La2Pd15Au2 (space group R-3m), (11-20) surface by DFT-r2SCAN -> surface energy 1.3 J/m²
HfIrSn (space group P-62c) by DFT-r2SCAN -> net magnetic moment 0.0 μB per atom
Pd₁₂P₂H₅ (space group P4mm, no. 99), spin-orbit: if heavy by anisotropic Eliashberg theory in r2SCAN -> superconducting temperature by anisotropic Eliashberg theory in r2SCAN, with any correction for spin-orbit coupling 15.5 K
TlCuCd2Sb2S6 (space group I-42m) by DFT-r2SCAN -> formation energy -0.5 eV per atom
Nb₂V₂O₅ (space group C2/m, no. 12) by r2SCAN+U -> density 6.07 g/cm³
Zr₂Nb₄Pb (space group I4/mmm, no. 139) by DFT-r2SCAN -> calculated band gap 0.0 eV
Pb₂Ce₂N₂Se₃ (space group R-3m, no. 166), (10-14) face by DFT-r2SCAN -> surface energy 0.4 J/m²
MgFeScO₄ (space group P4₁22, no. 91), (110) face by r2SCAN+U -> ionization potential 5.7 eV
ScAlCO (space group P6₃mc, no. 186) by DFT-HSE06 -> least vertical distance from the electrons' band to the next, near its edge, in HSE06, up to 5 eV 0.06 eV, limited density-of-states mass of the electrons in HSE06 1.77 mₑ
Ba2Ti2NF9 (space group P2/c) by r2SCANh -> volume 14 Å³ per atom
TiSi5O12 (space group C2) by DFT-r2SCAN -> volume 13 Å³ per atom
BaSrMg₃F₁₀ (space group P2₁/c, no. 14) by DFT-r2SCAN -> volume 13 Å³ per atom
ordered Ga₀.₂₅Al₀.₇₅As (space group P6₃mc, no. 186) by DFT-r2SCAN -> formation energy -0.6 eV per atom
ordered Mg₀.₅Hg₀.₅O (space group R-3m, no. 166) by r2SCAN+rVV10 -> bulk modulus 112 GPa
CsCuGeSe3 (space group P2221), (001) surface by DFT-r2SCAN -> surface energy 0.3 J/m²
Zr₃SeS₅ (space group Pnma, no. 62) by r2SCAN+rVV10 -> net magnetic moment 0.0 μB per atom